First-principles data

- ordered IrSn0.5Si0.5 (Pmmn): r²SCAN mass density 13.15 g/cm3, E_hull (compound itself excluded from the hull) 2 meV/atom, E_coh 6.08 eV/atom, DOS at E_F 0.25 per eV per atom
- Cr3OsO6F2 (P2): r²SCAN+rVV10 total magnetic moment per atom 0.50 μ_B/atom
- EuYBiAuO6 (P-1): r²SCAN average volume per atom 14.4 Å^3/atom
- YCo2Cu3 (Pmma): r²SCAN (remark: the magnetic order is undecided) total magnetic moment per atom 0.43 μ_B/atom
- Mn2Pd2B (P4/mmm): r²SCAN maximum on-site magnetic moment 3.26 Bohr magnetons, μ_0M_s 0.00 T, absolute value of the spin polarization at E_F 0.00 %, energy of the lowest non-ferromagnetic order relative to the ferromagnetic state -19 meV per magnetic atom
- CeMnO3 (Pnma): a test of r²SCAN+U's magnetic order (no splitting calculated) (remark: not an altermagnet) mean altermagnetic spin-splitting energy calculated with the HSE06 hybrid functional 0.000 eV
- ZnSn2Sb2 (I4_1/amd), (215) surface: r²SCAN+rVV10 E_surf 0.64 J/m^2
- CaBi(AsO4)Cl2 (P-1): HSE06 computed minimum direct energy gap 4.85 eV
- Cu2FeF6 (C2/c): HSE06 total magnetic moment per atom 0.00 μ_B/atom
- PdInF5 (C222_1): r²SCAN mass density 5.32 g/cm3, E_hull (compound itself excluded from the hull) 13 meV/atom, E_coh 3.75 eV/atom
- RaMn2N2 (I4/mmm): r²SCAN shear modulus G 47 GPa, E 121 GPa
- Cu4Ge2Sb5 (P3), no spin: r²SCAN+rVV10 mass density 6.63 g/cm3, E_coh 3.40 eV/atom, DOS at E_F 0.195 per eV per atom
- Nb3N4 (C2/m), no spin: r²SCAN average volume per atom 11.6 Å^3/atom
- Ti2Zn3Si (P4/mmm): r²SCAN average volume per atom 14.5 Å^3/atom
- rock salt ScSb: PBEsol shear modulus G 38 GPa, E 96 GPa
- LiTi2WN5 (Cmc2_1), spin-unpolarized: r²SCAN computed minimum direct energy gap 1.27 eV